First-principles data

compound  symmetry  theory  calculated energy band gap [eV]
USbSe  P4/nmm  LDA (VWN)  0.00